First-principles data

crystal & space group & case & theory & remark & result \\
\hline
Al$_{2}$Bi$_{2}$BaO$_{7}$ & R32, no. 155 & -1% uniaxial strain along [0001] & r²SCAN-L & - & strain energy 0.533 meV/atom; σ (uniaxial, tension positive) -0.674 GPa \\
Cr$_{2}$Ba$_{3}$O$_{8}$ & R$\bar{3}$m, no. 166 & +0.75% biaxial strain in the (10-10) plane & SevenNet-0 (machine-learned potential) & - & strain energy 0.425 meV/atom; half-trace of the in-plane stress tensor (compression negative) 0.567 GPa \\
AlAgSe$_{2}$ & P$\bar{4}$m2, no. 115 & -1.5% biaxial strain in the (001) plane & r²SCAN+D3(BJ) & - & strain energy 2.396 meV/atom; half-trace of the in-plane stress tensor (compression negative) -1.044 GPa \\
ZnCd$_{3}$Mg$_{2}$S$_{6}$ & P2/m, no. 10 & -3% uniaxial strain along [001], other dimensions held & GGA-PBEsol & - & strain energy 7.270 meV/atom; σ (uniaxial, tension positive) -4.117 GPa \\
SrMg3PbN4 & Cm & +3% uniaxial strain along [001], other dimensions held & GGA-PBEsol & - & strain energy 5.743 meV/atom; σ (uniaxial, tension positive) 4.244 GPa \\
MgCaSr$_{2}$Cl$_{8}$ & Cmmm, no. 65 & -1% biaxial strain in the (100) plane & r²SCAN & - & strain energy 1.720 meV/atom; half-trace of the in-plane stress tensor (compression negative) -0.788 GPa \\
PtHfGe & Pnma, no. 62 & +1% biaxial strain in the (010) plane & MACE-MPA-0 (machine-learned potential) & - & strain energy 2.744 meV/atom; half-trace of the in-plane stress tensor (compression negative) 2.505 GPa \\
IrRuNb$_{2}$O$_{8}$ & Imm2, no. 44 & +1.5% biaxial strain in the (001) plane & r²SCAN & doubtful & strain energy 5.706 meV/atom \\
PdPt$_{7}$ & Fm$\bar{3}$m, no. 225 & +2.25% biaxial strain in the (001) plane, other dimensions held & GFN1-xTB (tight binding) & - & strain energy 20.93 meV/atom; half-trace of the in-plane stress tensor (compression negative) 7.542 GPa \\
Ca$_{3}$SiO & Imma, no. 74 & -2% uniaxial strain along [100] & LDA & - & strain energy 3.528 meV/atom; σ (uniaxial, tension positive) -2.927 GPa \\
NaInO2 & R-3m & -1.6% uniaxial strain along [1-100] & GGA-PBEsol & - & strain energy 1.890 meV/atom; σ (uniaxial, tension positive) -3.089 GPa \\
Cd$_2$HfTiO$_6$ & R3, rhombohedral & +1.5% axial strain in the [0001] direction & PET-OMat-S (machine-learned potential) & - & strain energy 1.283 meV/atom; σ (uniaxial, tension positive) 2.104 GPa \\
Al$_{5}$AgIrY & C2/m, no. 12 & +2% uniaxial strain along [010] & SevenNet-0 (machine-learned potential) & - & strain energy 1.465 meV/atom; σ (uniaxial, tension positive) 1.190 GPa \\
Ag10AlCd & C2/m & -0.75% biaxial strain in the (010) plane & PET-OMAD-S (machine-learned potential) & - & strain energy 0.980 meV/atom; half-trace of the in-plane stress tensor (compression negative) -1.248 GPa \\